Computed values

compound  space group  functional  heat of formation [eV/atom]
Cd4Zn6SeS3Te6  Cm  DFT-PBEsol  -0.5